First-principles data

L12 CuNi₃, external pressure of 8 GPa | DFT (PBEsol) (remark: doubtful) | magnetic moment 0.35 Bohr magnetons per atom
monoclinic In₂CrNiO₆ (space group P2₁/c, monoclinic) | PBE+U | magnetic moment 0.40 Bohr magnetons per atom
LaEuP2O8 (space group I-4m2), -1% biaxial strain in the (110) plane | DFT (PBEsol) | magnetic moment 0.50 Bohr magnetons per atom
orthorhombic TiNbVN₃ (space group Imm2, orthorhombic) | DFT (PBE) | magnetic moment 0.11 Bohr magnetons per atom
Ba2HfMnO6 (space group P4/mmm) | DFT (PBEsol) (remark: not the ground state) | magnetic moment 0.30 Bohr magnetons per atom
tetragonal RuCoPtRh (space group P4mm, tetragonal) | WC (remark: doubtful) | magnetic moment 0.38 Bohr magnetons per atom
orthorhombic Eu₃CeO₄ (space group Amm2, orthorhombic), external pressure of 15 GPa | r2SCAN meta-GGA | magnetic moment 2.86 Bohr magnetons per atom
trigonal CsFeMo₂O₈ (space group P3̄m1, trigonal) | DFT (PBEsol) | magnetic moment 0.42 Bohr magnetons per atom
ilmenite-type MnGeO3 (space group R-3), at 15 GPa | LAK | magnetic moment 0.00 Bohr magnetons per atom
FeCo2Ni (space group P4mm), on the lattice of FeCo2Pd | revPBE | magnetic moment 1.72 Bohr magnetons per atom
orthorhombic MnFe₂Pd₄Ni₅ (space group Pmm2, orthorhombic), ε_biax = +2% in the (001) plane, all other strains zero | DFT (PBE) | magnetic moment 1.21 Bohr magnetons per atom
TiVO₄, nanosheet, +1.6% in-plane biaxial strain | DFT (PBE) | magnetic moment 0.17 Bohr magnetons per atom